crystal	space group	case	theory	remark	result
NiPdGe2	Pmc21	(110) surface, no spin	DFT-r2SCAN	-	work function 4.71 eV
BiSbTe3	P2/m	-	r²SCAN+rVV10	-	calculated band gap 0.46 eV
hexagonal InGaSe₃	#169	-	DFT-r2SCAN	-	density 5.12 g/cm³; energy above competing phases -12 meV/atom; cohesive energy 3.27 eV/atom
rhombohedral Mn₂Pd₃CuIn₂	#160	-	DFT-r2SCAN	-	bulk modulus 129 GPa
monoclinic Sc₁₅GaTa₁₆O₆₄	#5	-	DFT-HSE06	-	calculated band gap 5.66 eV
trigonal Ti₆CO₂	#162	aluminum interstitial (Alᵢ)	DFT-r2SCAN	with one C atom pushed out of its site	volume that one added Al atom takes up 23.2 Å³
triclinic Mg₂Zr₅O₁₂	#1	neutral oxygen vacancy (V_O), oxygen chemical potential at its upper limit	DFT-r2SCAN	-	formation energy 6.43 eV
monoclinic Sr₂Cu₂ZrS₅	#12	-	HSE06 with spin-orbit coupling	-	excess of the least direct gap over the band gap by HSE06 with spin-orbit coupling 0.23 eV; narrowing of HSE06's band gap by spin-orbit coupling 0.00 eV
orthorhombic Lu₇Ni₂Te₂	#44	(011) surface plane	DFT-r2SCAN	-	surface energy 0.81 J/m2
monoclinic Ag₂HgGeTe₃S	#8	(010) surface plane	RPBE	relaxed again to an a axis 9% longer than its try's	adsorption energy of H by RPBE 0.56 eV
triclinic Gd₂NBr₃	#2	-	DFT-HSE06	-	calculated band gap 4.27 eV
CaLu7Nb8C16	P-1	-	DFT-r2SCAN	-	density 9.06 g/cm³; energy above competing phases 56 meV/atom; cohesive energy 7.02 eV/atom; states at Fermi level 0.16 per eV per atom
hexagonal NaPd₆Si₄	#187	-	DFT-r2SCAN	-	volume 15.1 Å³/atom
monoclinic Sr₂GaSnN	#11	(100) surface plane	DFT-r2SCAN	-	surface energy 0.59 J/m2
tetragonal ScTiAs	#129	-	DFT-r2SCAN	-	volume 17.9 Å³/atom
monoclinic TiSi₂O₆	#15	-	r²SCAN+rVV10	-	bulk modulus 117 GPa